Computed values

Within ωB97M-V//r2SCAN+rVV10, ClF3 adsorbed on hydroxylated monoclinic HfO2(-111), with 2.3 terminal OH, 2.3 bridging OH and 2.3 H2O per nm² (coverage 0.76 per nm², intact) (remark: not checked against measurements; partly dissociated, with a bond stretched by over 18%) is found to have an adsorption energy (negative if bound) of -1.52 eV.
CHF3 on a Si(100)-(2×1) slab whose dimer atoms each carry one H (coverage 0.85 per nm², intact) was studied in RPBE-D3//r2SCAN+rVV10 (remark: not checked against measurements), where its adsorption energy (negative if bound) equals -0.10 eV.
Within HSE06-D3//r2SCAN+rVV10, InCl3 adsorbed on monolayer MoS2 (freestanding) (coverage 0.72 per nm², intact) (remark: not checked against measurements; counts from the monomer, though the vapour can be largely dimers) is found to have an adsorption energy (negative if bound) of -1.11 eV.
C2H4-adsorbed hydroxylated m-ZrO2 (-111) surface, 4.5 bridging OH groups/nm² (coverage 0.75 per nm², intact) was studied in RPBE-D3//r2SCAN+rVV10 (remark: not checked against measurements), where its adsorption energy (negative if bound) equals -0.50 eV.